Calculated properties

Within r2SCAN+U, UNaO2Br2 [Amm2, #38] is found to have a computed bandgap energy of 2.22 eV.

Within r²SCAN, BaCa2Mg2In2 [R-3m] is found to have a shear elastic modulus of 22.0 GPa, a Young's modulus of 52.4 GPa, a Poisson coefficient of 0.19, a D_calc of 3.55 g/cm³, a bulk modulus under hydrostatic loading of 27.4 GPa and a universal anisotropy index A^U of 0.26.

Within r²SCAN, Ta5EuK2O15 [Pbam, #55] is found to have an electron effective mass along the c axis of 10 m_e.

Within r²SCAN, antiperovskite AgFe3N is found to have an average volume per atom of 11.7 Å3/atom.

Ga4Zn3Mg2 [Fmmm, #69] was studied in r²SCAN, where its width of the hyperbolic frequency range equals 0.00 eV and its average interband contribution to Im(ε) in the 800–2500 nm range equals 93.

Within r²SCAN, ZnIrNi2B [P4/mmm, #123] is found to have an occupation n_3d per Ni atom of 8.9, a centroid of the occupied Ni 3d PDOS (E_F = 0) of -1.86 eV, an occupation n_5d per Ir atom of 8.2, a centroid of the occupied Ir 5d PDOS (E_F = 0) of -3.25 eV, an occupation n_3d per Zn atom of 10 and a centroid of the occupied Zn 3d PDOS (E_F = 0) of -6.96 eV.

Within r²SCAN, Rh3La3Te4 [I-43d, #220] is found to have a R at λ = 450 nm of 35 %, a R at λ = 550 nm of 34 %, a R at λ = 633 nm of 45 % and a R at λ = 650 nm of 44 %.

Ba2Cu2Cm2Ti2O11 [P4/mmm, #123] was studied in r2SCAN shifted to the HSE06 gap, where its long-wavelength index of refraction equals 2.29, its electronic part of the relative permittivity (ε_el) equals 5.26, its refractive index at a wavelength of 589 nm equals 2.43, its birefringence Δn at long wavelengths equals 0.217, its optical birefringence at 589 nm equals 0.337 and its threshold energy for direct absorption of 1 per micrometer equals 2.71 eV.

Ru2Ag2O7 [Fd-3m, #227] was studied in r²SCAN, where its average QTAIM charge of Ag equals 1.02 e, its average QTAIM charge of Ru equals 2.18 e and its average QTAIM charge of O equals -0.91 e.

Zn7Cu4Sr3 [C2/m, #12] was studied in r²SCAN, where its width of the hyperbolic frequency range equals 0.00 eV and its average interband contribution to Im(ε) in the 800–2500 nm range equals 30.

SnPt2 [Pnma, #62] was studied in r²SCAN, where its Re ε_r at 633 nm wavelength equals -1.9 and its ε_2 at 633 nm equals 18.

ZnInGaBr4 [P21/m] was studied in r2SCAN+rVV10, where its occupation n_3d per Zn atom equals 10, its centre of gravity of the occupied Zn 3d states with respect to the top of the valence band equals -6.34 eV, its occupation n_5s per In atom equals 2.0, its centre of gravity of the occupied In 5s states with respect to the top of the valence band equals -2.20 eV, its occupation n_5p per In atom equals 0.8 and its occupation n_4s per Ga atom equals 2.0.

SnHg2Cs2Br4 [I4/mmm, #139] was studied in r2SCAN+rVV10, where its closest Hg–Hg contact distance equals 2.82 Å, its distance between the nearest mercury and tin atoms equals 2.89 Å, its distance between the nearest tin and bromine atoms equals 2.91 Å and its distance between the nearest cesium and bromine atoms equals 3.71 Å.

Within r2SCAN+U, Tl2Cu(SeO4)2·6H2O [P21/c] is found to have an average QTAIM charge of Tl of 0.85 e, an average QTAIM charge of Cu of 1.35 e, an average QTAIM charge of H of 0.64 e, an average QTAIM charge of Se of 2.94 e and an average QTAIM charge of O of -1.19 e.

Within r²SCAN, PtBaO2 [Cmcm, #63] (remark: elastically unstable) is found to have a D_calc of 8.28 g/cm³.

Within r2SCAN+rVV10, ordered Mg0.5Hg0.5Te [C2/c, #15] is found to have an average volume per atom of 31.5 Å3/atom.